## Mg₃Zn₄S₅Se₂ (R3m, #160)
SevenNet-0+D3(BJ) (machine-learned potential) results
bulk modulus: 64 GPa

## MgScTi (P4/nmm, #129)
MACE-MPA-0 (machine-learned potential) results
bulk modulus: 49 GPa

## CsLiS (P4/nmm)
PBEsol results
bulk modulus: 23 GPa

## MoCo₂B₂ (I4/mmm, #139)
PET-OMat-S (machine-learned potential) results
bulk modulus: 280 GPa